DFT results

Compound & Symmetry & System & measured & Theory & Remark & Result \\
\hline
ZrSiC2(11-20) surface & P3m1, No. 156 & t_film = 8.2 Å & - & HSE06@PBE & doubtful: the cells may differ in a second way, such as a distortion that only some of them made, so their differences needn't come from the stated change & conduction band minimum below the vacuum level 2.8 eV \\
ordered Sn0.5Si0.5O2(100) surface & P-42_1m, No. 113 & t_film = 4.5 Å & - & HSE06@PBE & - & calculated Eg^dir 4.477 eV \\
rhombohedral Bi(10-11) surface & - & t_film = 11.3 Å & Bi (phase not stated): mean surface energy = 0.521 J/m² (512 K, in vacuum or argon) & DFT-PBE & - & γ_surf 0.3 J m-2 \\
ordered In0.5Al0.5N(100) surface & Pna2_1, No. 33 & t_film = 5.8 Å & - & HSE06@PBE & - & conduction band minimum below the vacuum level 3.9 eV \\